Simulation summary

At the r2SCAN ΔSCF level, the point defect Pb_Cd in cadmium telluride (charge +2, atom: Cd with 4 Te at 2.81 to 2.93 Å, 4.7 Å from the defect) (remark: such values missed their lab check, which had only other elements) shows an initial-state contribution to the Cd 3d core-level shift relative to the perfect crystal of 0.56 eV.